Calculations on the (10-10) surface of rhombohedral CuAl (#166) (6.4 Å slab) with GGA-PBE yield an average nearest-neighbor distance of 2.508 Å, a slab thickness between the outermost nuclei of 5.019 Å and a minimum atomic pair distance r_min of 2.481 Å.

With r²SCAN, we obtain for the (0001) surface of geikielite (MgTiO3) (R-3) (13.9 Å film) an average nearest-neighbor distance of 1.891 Å, a slab thickness between the outermost nuclei of 12.04 Å and a minimum atomic pair distance r_min of 1.840 Å.

Calculations on the (100) surface of perovskite MnCaO3 (#62) (7.9 Å slab) with GGA-PBEsol (remark: not the ground state) yield an average nearest-neighbor distance of 1.914 Å, a slab thickness between the outermost nuclei of 7.204 Å and a minimum atomic pair distance r_min of 1.714 Å.

Calculations on the (110) surface of orthorhombic NiPdCoMn (#25) (4.2 Å slab) with GGA-PBEsol yield an average nearest-neighbor distance of 2.409 Å, a slab thickness between the outermost nuclei of 2.224 Å and a minimum atomic pair distance r_min of 2.322 Å.